Calculated properties

When InSc2Al3N6 in Amm2 is calculated with PBEsol, the me* is 0.44 m₀.
Experiment gives CaSe (Fm-3m) a density of 3.8 g/cm³ and a = 5.927 Å. When B1 CaSe is calculated with PBE, the mass per unit volume is 3.739 g/cc, the mean nearest-neighbor separation is 2.979 Å, the length of lattice vector a is 5.958 Å and the average nearest-neighbor distance at the 6-coordinate Ca site is 2.979 Å.
We ran MACE-MPA-0 (machine-learned potential) on Pd2Au2In3Sn in Amm2 (+2.4% uniaxial strain along [001]) and found that its volume per atom is 20.6 Å³ per atom.
When Ge2In2Te5 in #164 is calculated with rVV10, the enthalpy of formation is -0.17 eV/atom.